Simulation summary

A surface Cu atom (bonded to H and 9 Cu, and to Ge of the adsorbate; 0.1 Å above the adsorbate-free surface's top heavy atom; one of 2 alike) beside intact adsorbed Ge2H6 on clean Cu(111) surface (θ = 1.14 nm⁻²) was studied in PBEsol ΔSCF on r2SCAN+rVV10 geometries (remark: its lab check passed, but had no case like this; partly dissociated, with a bond stretched by over 18%; at best metastable, as a reacted form is lower), where its copper 2p3/2 electron binding energy below the Fermi level after calibration against a single experimental peak equals 933.19 eV and its ΔBE(Cu 2p3/2) vs. the substrate peak equals 0.37 eV.